Computed values

1. Sc2Hf3Fe2 (C2/m): r²SCAN bulk modulus 95 GPa
2. Al1 Co1 Ru1 Si1 (Pmmm): r²SCAN bulk modulus 236 GPa
3. Al2 Ga9 Y3 (Immm): r²SCAN bulk modulus 79 GPa
4. Ge2 Rh2 Y1 (I4/mmm): r²SCAN bulk modulus 145 GPa
5. K1 La1 O2 (R$\bar{3}$m): r²SCAN bulk modulus 71 GPa
6. Cr1 Se4 Tl3 (I$\bar{4}$3m): r2SCAN+rVV10 bulk modulus 30 GPa
7. Hg1 Mg1 Te2 (Pmn2$_{1}$): r2SCAN+rVV10 bulk modulus 40 GPa
8. Ta3MoMn2 (P4/mmm): r²SCAN bulk modulus 243 GPa
9. marcasite-type RuP$_{2}$ (Pnnm): r²SCAN bulk modulus 200 GPa
10. Al3 Co4 Hf1 (P4/mmm): r²SCAN bulk modulus 167 GPa
11. Au1 Sb2 Sn3 (Immm): r2SCAN+rVV10 bulk modulus 64 GPa
12. As3 O2 Sc4 Sr2 (I4/mmm): r²SCAN bulk modulus 79 GPa